DFT results

crystal, symmetry, case, experimental value, method, remark, result
B19′ NiTi, -, "neutral V_Ti, under -1.5% of biaxial strain in the (010) plane, 24-atom cell, Ti-rich", -, PBE, -, E_f 2.8 eV
Mg2SSe, P3m1, "(11-20) surface, 8.3 Å film", -, PBE, -, ionisation energy 6.3 eV
(11-20)-oriented Hf2ZrCN surface, "R3m, #160", 9.7 Å film, -, PBEsol, -, work function 3.5 eV
Ni-In-Bi compound Ni2InBi, "Pmn21, #31", "(100) surface plane, 6.0 Å film", -, r2SCAN, -, D(E) averaged from about 0.2 eV below to about 0.2 eV above E_F 0.648 states/eV per atom
SbBr3, "C2/m, #12", "Te_Br (site 2 of 2), 1 in 24", -, PBE+D3(BJ), -, energy of substitution 2.0 eV
(110)-oriented cubic BaCl2 surface, "Fm-3m, #225", 10.3 Å film, -, PBEsol+D3(BJ), -, ionisation energy 6.0 eV
Fe-Pt-Ni compound Fe4Pt5Ni7, "Cmm2, #35", -, -, PBE, -, net spin moment 1.2 Bohr magnetons per atom
GeHfSn4N8, "Pm, #6", -, -, r2SCAN, -, electron band mass 0.18 mₑ
seifertite (SiO2), "Pbcn, #60", "neutral V_Si, 24-atom cell", -, PBE, -, average outward breathing displacement of the defect's nearest neighbours 0.119 angstrom; largest atomic shift in the host crystal 0.161 angstrom
In3PAsSb, Cm, -, -, r2SCAN, -, mean separation ⟨d⟩ between phosphorus and its 4 closest neighbors 2.599 angstrom
copper titanium sulfide (CuTi2S4), "I41/amd, #141", "Ga_Cu, 1 in 4", -, PBE, -, D(E) averaged from about 0.4 eV below to about 0.4 eV above E_F 0.544 states/eV per atom
AlB2-type TiB2, -, "Sc_Ti, 1 in 8", -, PBEsol, -, D(E) averaged from about 0.4 eV below to about 0.4 eV above E_F 0.127 states/eV per atom
ScSbSeTe2, "R3m, #160", "sheet, 3 layers", -, PBE+D3(BJ), doubtful, work function 5.6 eV
gold indium telluride (AuInTe2), "P3m1, #156", "(11-20) surface plane, 9.1 Å film", -, PBEsol, -, surface formation energy 0.2 J/m²
alpha-Zr, -, "neutral H_i, 36-atom cell, from the pure elements", -, PET-MAD-S 1.6 (machine-learned potential), -, E_f -0.7 eV
BiSbSeTe2, -, "neutral Sb_Bi in a sheet, 35-atom cell, from the pure elements", -, WC, doubtful: it includes the strain energy of another functional's geometry, E_f 0.3 eV
alpha-Bi2Te3, -, -, smallest direct gap 0.18 eV, HSE06, -, computed E_g^dir 0.785 eV
(11-20)-oriented ordered Cd0.5Mg0.5S0.5Se0.5 surface, "R3m, #160", 4.2 Å film, -, LDA, -, electron affinity (EA) 3.8 eV
barium aluminum arsenide (Ba2AlAs), -, "(010) film, about 8 Å thick (on the ordered crystal's own axes), with Sn for the outermost Al", -, PBE, -, average nearest-neighbour interatomic distance 3.080 angstrom; thickness between the outermost atoms 5.898 angstrom; d_NN between a substituted site and the rest of the film 2.764 angstrom
In2NAs, P3m1, "O substituting for N, 1 in 9", -, r2SCAN, -, D(E) averaged from about 0.4 eV below to about 0.4 eV above E_F 0.165 states/eV per atom
Ru, -, "(0001) film, about 13 Å thick, with Pd for the outermost Ru", -, LDA, -, work function 5.4 eV
FeNi3B4, Pm, "Mo substituting for Fe, 1 in 4", -, PBEsol, -, energy of substitution 0.5 eV
aluminum chloride (AlCl3), "C2/m, #12", "neutral V_Cl (site 1 of 2), under -1.5% of biaxial strain in the (001) plane, 32-atom cell", -, PBEsol+D3(BJ), -, computed maximum gap around the Fermi energy 2.404 eV; computed HOMO-LUMO gap 1.088 eV
W2S3Se, P2/m, -, -, PBE0@PBE, -, computed E_g^dir 2.584 eV